According to MACE-MPA-0 (machine-learned potential), Zr2SnB [R-3m] has a second-order elastic constant C44 of 18.49 GPa, a Poisson's ratio ν_H in the Hill approximation of 0.322, a longitudinal sound speed in the polycrystalline material of 4.000 km s⁻¹, a polycrystalline shear wave velocity of 2.049 km s⁻¹ and an elastic-constant Debye temperature T_D of 255.4 K.
According to r2SCAN, Sr3Tl [#123] (same cell size and shape as Sr3Al) has a second-order elastic constant C44 of 13.77 GPa, a Poisson's ratio ν_H in the Hill approximation of 0.253, a longitudinal sound speed in the polycrystalline material of 2.863 km s⁻¹, a polycrystalline shear wave velocity of 1.646 km s⁻¹ and an elastic-constant Debye temperature T_D of 155.2 K.
According to SevenNet-0 (machine-learned potential), YAuPb [#194] (remark: doubtful: it relaxed to a cell whose proportions differ from the given one's by over 8%) has a second-order elastic constant C44 of 18.57 GPa, a Poisson's ratio ν_H in the Hill approximation of 0.389, a longitudinal sound speed in the polycrystalline material of 2.887 km s⁻¹, a polycrystalline shear wave velocity of 1.231 km s⁻¹ and an elastic-constant Debye temperature T_D of 143.3 K.
According to PBEsol, GaAlAsSb [#156] (same cell size and shape as GaAlPSb) has a second-order elastic constant C44 of 25.48 GPa, a Poisson's ratio ν_H in the Hill approximation of 0.312, a longitudinal sound speed in the polycrystalline material of 4.853 km s⁻¹, a polycrystalline shear wave velocity of 2.538 km s⁻¹ and an elastic-constant Debye temperature T_D of 290.9 K.
According to MACE-MPA-0 (machine-learned potential), MgCdMn2Te4 [#160] (remark: not the ground state) has a second-order elastic constant C44 of 10.25 GPa, a Poisson's ratio ν_H in the Hill approximation of 0.350, a longitudinal sound speed in the polycrystalline material of 3.492 km s⁻¹, a polycrystalline shear wave velocity of 1.679 km s⁻¹ and an elastic-constant Debye temperature T_D of 172.9 K.
At the rVV10 level, Li2ReCl6 [#162] (remark: not the ground state) shows a second-order elastic constant C44 of 4.23 GPa, a maximum local spin moment of 2.010 μ_B and a Poisson's ratio ν_H in the Hill approximation of 0.283.
According to MACE-MPA-0 (machine-learned potential), anti-Ruddlesden-Popper Sr4Sb2O [I4/mmm] has a second-order elastic constant C44 of 22.06 GPa, a Poisson's ratio ν_H in the Hill approximation of 0.234, a longitudinal sound speed in the polycrystalline material of 4.049 km s⁻¹, a polycrystalline shear wave velocity of 2.386 km s⁻¹ and an elastic-constant Debye temperature T_D of 250.7 K.
At the MACE-MPA-0 (machine-learned potential) level, Hf4TiBN4 [#87] shows a second-order elastic constant C44 of 146.5 GPa, a Poisson's ratio ν_H in the Hill approximation of 0.246, a longitudinal sound speed in the polycrystalline material of 6.351 km s⁻¹, a polycrystalline shear wave velocity of 3.688 km s⁻¹ and an elastic-constant Debye temperature T_D of 538.0 K.
According to PET-MAD-S 1.6 (machine-learned potential), Cd4Cu3 [#139] has a second-order elastic constant C44 of 29.81 GPa, a Poisson's ratio ν_H in the Hill approximation of 0.382, a longitudinal sound speed in the polycrystalline material of 3.465 km s⁻¹, a polycrystalline shear wave velocity of 1.516 km s⁻¹ and an elastic-constant Debye temperature T_D of 200.1 K.
At the SevenNet-l3i5 (machine-learned potential) level, ScNbNi4Al2 [#187] shows a second-order elastic constant C44 of 45.86 GPa, a Poisson's ratio ν_H in the Hill approximation of 0.355, a longitudinal sound speed in the polycrystalline material of 5.928 km s⁻¹, a polycrystalline shear wave velocity of 2.810 km s⁻¹ and an elastic-constant Debye temperature T_D of 389.3 K.
At the PET-OMAD-S (machine-learned potential) level, In6GaAs6Sb [#160] shows a second-order elastic constant C44 of 22.65 GPa, a Poisson's ratio ν_H in the Hill approximation of 0.293, an empirically predicted hardness H_V of 3.802 GPa, a longitudinal sound speed in the polycrystalline material of 3.933 km s⁻¹, a polycrystalline shear wave velocity of 2.128 km s⁻¹ and an elastic-constant Debye temperature T_D of 231.8 K.
At the MACE-MPA-0 (machine-learned potential) level, PtCo4In [#187] shows a second-order elastic constant C44 of 20.76 GPa and a Poisson's ratio ν_H in the Hill approximation of 0.432.
According to SevenNet-0 (machine-learned potential), Nb2GaC [#166] has a second-order elastic constant C44 of 50.83 GPa, a Poisson's ratio ν_H in the Hill approximation of 0.363, a longitudinal sound speed in the polycrystalline material of 5.435 km s⁻¹, a polycrystalline shear wave velocity of 2.523 km s⁻¹ and an elastic-constant Debye temperature T_D of 344.3 K.
At the PET-OMat-S+D3(BJ) (machine-learned potential) level, Bi3SbSTe5 [#160] shows a second-order elastic constant C44 of 21.65 GPa and a Poisson's ratio ν_H in the Hill approximation of 0.294.
According to PET-OMat-S (machine-learned potential), Ta2Ni12AlGa [I4/mmm] has a second-order elastic constant C44 of 131.6 GPa, a Poisson's ratio ν_H in the Hill approximation of 0.288, a longitudinal sound speed in the polycrystalline material of 5.748 km s⁻¹, a polycrystalline shear wave velocity of 3.137 km s⁻¹ and an elastic-constant Debye temperature T_D of 457.6 K.
At the MACE-MPA-0 (machine-learned potential) level, Y2Sc2O [#123] shows a second-order elastic constant C44 of 66.59 GPa, a Poisson's ratio ν_H in the Hill approximation of 0.240, a longitudinal sound speed in the polycrystalline material of 5.648 km s⁻¹, a polycrystalline shear wave velocity of 3.302 km s⁻¹ and an elastic-constant Debye temperature T_D of 389.7 K.